Calculated properties

4H-SiC (P63mc), Cl on C's site next to interstitial F, on the hexagonal site of C, net spin 0 μB at charge 0 and 1 μB at charge -1, in a metastable form at charge 0 by r2SCAN (remark: a lower electronic state was found; such values missed their lab check) → relaxation energy (charge 0, from the geometry of charge -1) 0.48 eV, Huang Rhys factor (charge 0, from the geometry of charge -1) 9.7, effective phonon energy (charge 0, along the 0/-1 configuration coordinate) 44 meV, relaxation energy (charge -1, from the geometry of charge 0) 0.41 eV, Huang Rhys factor (charge -1, from the geometry of charge 0) 8.4, effective phonon energy (charge -1, along the 0/-1 configuration coordinate) 42 meV
m-hafnium oxide, point defect Wᵢ, net spin 0 μB at charge 0 and 1 μB at charge -1 by DD-r²SCAN (remark: the spin is unsure; a lower electronic state was found; from an extrapolated curve; such values missed their lab check) → relaxation energy (charge -1, from the geometry of charge 0) 1.60 eV, Huang Rhys factor (charge -1, from the geometry of charge 0) 63